At the DFT-LDA level, CuPdZnGa (F4̄3m) shows a density of electronic states g(E) within roughly 0.2 eV on either side of the Fermi level of 0.280 states/eV per atom and an avg. Fermi velocity vF of 11.58 10⁵ m/s.
At the DFT (r2SCAN) level, SrSc₂TiO₆ (P3̄m1) shows a me* of 2.20 m_e.